MoOI₂ [C2/m] / r²SCAN+U+rVV10 / magnetization M: 0.0 μB per atom